Within SevenNet-0 (machine-learned potential), monoclinic Co2Fe [C2/c] (+1.2% uniaxial strain along [010]) is found to have an average volume per atom of 11.1 A^3/atom. tetragonal Co2NbRu [P4/mmm] (+1.5% shear strain between [001] and [110]) was studied in DFT-LDA, where its DOS near E_F (about ±0.2 eV) equals 1.020 states/eV per atom, its Fermi-surface average of v_F equals 3.387 10⁵ m/s, its ΔE vs. the undeformed cell equals 1.627 meV per atom and its shear component of the stress tensor equals 2.848 GPa. orthorhombic GeRh2Sb [Pmc21] was studied in PET-OMAD-S (machine-learned potential), where its Hill shear modulus equals 59.48 GPa, its Young's modulus (Voigt–Reuss–Hill average) equals 157.5 GPa, its Poisson's ratio (Hill) equals 0.324, its v_L (polycrystal) equals 4.795 km s⁻¹, its shear sound speed (polycrystalline) equals 2.445 km s⁻¹ and its Debye characteristic temperature from elastic data equals 319.1 K. Nb6WAl [Cmmm] was studied in TM, where its average volume per atom equals 17.2 A^3/atom. Within DFT-LDA, orthorhombic AsGa4Sb3 [Pmm2] is found to have an average volume per atom of 26.4 A^3/atom. Within rSCAN, trigonal C3Si2Ti [P3m1] (at 15 GPa) is found to have a theoretical E_g (direct) of 1.511 eV. monoclinic GaLi3O8P2 [C2/m] was studied in DFT-LDA, where its directional harmonic mean hole mass ⟨1/m_h*⟩⁻¹ equals 1.814 mₑ. Within SOGGA11, half-Heusler GePtTi (+1% uniaxial strain along [001]) is found to have a ΔE vs. the undeformed cell of 0.725 meV per atom and a uniaxial stress σ (positive in tension) of 1.386 GPa. Within PBEsol+D3(BJ), triclinic AlBi3Ga3InSb2 [P1] (remark: doubtful: it includes the strain energy of another functional's geometry) is found to have an alloy formation enthalpy from the C2 parent compounds Ga3Al2Bi3Sb2 and Ga3In2Bi3Sb2 of 0.599 meV per atom. Within OFR2, rhombohedral CaGe2Ir [R-3m] (on the lattice of SrIrGe2) is found to have a DOS near E_F (about ±0.2 eV) of 0.607 states/eV per atom and a Fermi-surface average of v_F of 4.095 10⁵ m/s. Within DFT (PBEsol), orthorhombic InO3Sb [Pna21] (remark: without LO-TO splitting) is found to have a highest Γ-point phonon frequency of 579 cm⁻¹. Within r2SCAN meta-GGA, tetragonal GaNaO2 [I-42d] is found to have a heat of formation of -2.08 eV per atom. Within HSE06 hybrid DFT, CaCo2SiP [Fmm2] is found to have an average volume per atom of 13.9 A^3/atom. Within TM, WRu2 [P-1] is found to have a DOS near E_F (about ±0.2 eV) of 0.747 states/eV per atom. rhombohedral Mg2SeTe [R-3m] was studied in DFT-LDA, where its average volume per atom equals 22.2 A^3/atom. tetragonal FTl [P4/nmm] (at 1 GPa) was studied in rVV10 (remark: without LO-TO splitting), where its highest Γ-point phonon frequency equals 204 cm⁻¹.